Computed values

## hydroxylated low-quartz SiO$_{2}$(0001) with 9.7 geminal Si-OH per nm², etch step (*O)Si(OH)3 + HCOOH(g) → *OH + Si(OCHO)(OH)3(g) (HCOOH breaking the last Si-O back bond; once the site has reacted with 1 H2O), 1.44 nm² cell
r²SCAN+rVV10 results
O-H distance of the newly formed bond in the product: 0.98 Å